DFT results

Q: What does PET-OMat-S (machine-learned potential) give for ordered Mg0.5Zn0.5Se (space group R3m) ((0001) biaxial strain, ε = -1.5%)?
A: The volume is 24.8 Å^3/atom.

Q: What does vdW-DF3-opt2 give for NaGaGeSe4 (space group I-4)?
A: The average electron effective mass is 0.30 m0.